1. NpB₁₂ (Fm-3m): PBEsol+SOC (remark: doubtful) average DOS within approximately ±0.4 eV of the Fermi level 0.385 states/eV per atom, highest spin magnetic moment among all atomic sites 0.002 μ_B
2. MgLa₂YO (P4/mmm), neutral Y-on-Mg antisite defect, 40-atom supercell: DFT-r2SCAN average DOS within approximately ±0.4 eV of the Fermi level 0.804 states/eV per atom
3. Y₃UBi₄ (Pm-3m): PBEsol+SOC average DOS within approximately ±0.4 eV of the Fermi level 0.889 states/eV per atom, highest spin magnetic moment among all atomic sites 2.022 μ_B, maximum absolute site-resolved orbital moment m_orb 3.795 μ_B, ΔE_mix vs. Fm-3m UBi and Fm-3m YBi 3.539 meV per atom
4. Y₃AlN (Pm-3m), Sn atom occupying an Al lattice site, 1 out of 8: optB88-vdW average DOS within approximately ±0.4 eV of the Fermi level 0.420 states/eV per atom